Crystal, Symmetry, Functional, Volume [Å³ per atom]
2H-NbS2, P63/mmc, r2SCAN+rVV10, 19.6